DFT results

* YScNb2Ge2 (space group P4mm): DFT-PBEsol N(E) within ~0.2 eV of EF 1.048 states/eV per atom, direction-averaged ωp 3.276 eV, intraband plasma energy for polarisation parallel to the basal plane 3.202 eV, c-axis unscreened plasma energy 3.419 eV, direction-averaged resistivity scaling figure of merit (ρ0λ) 11.98 10⁻¹⁶ Ω m², in-plane ρλ product 12.93 10⁻¹⁶ Ω m²
* monoclinic TiZrMoSi6 (space group P2): DFT (LDA) N(E) within ~0.2 eV of EF 0.272 states/eV per atom
* monoclinic Ir2Hg5 (space group C2/m): hybrid DFT (HSE06) N(E) within ~0.2 eV of EF 0.340 states/eV per atom, arithmetic mean of the Voigt and Reuss shear moduli 25.19 GPa, Hill-averaged Young's modulus 69.09 GPa, ν_VRH 0.371, polycrystalline longitudinal elastic wave velocity vl 2.888 km/s, transverse sound velocity vt of the polycrystalline aggregate 1.306 km/s
* rhombohedral Al7As2Sb5 (space group R3m): PET-OMAD-S (machine-learned potential) arithmetic mean of the Voigt and Reuss shear moduli 29.46 GPa, Hill-averaged Young's modulus 74.88 GPa, second-order elastic constant C11 98.07 GPa, second-order elastic constant C12 33.84 GPa, second-order elastic constant C13 30.03 GPa, second-order elastic constant C33 106.2 GPa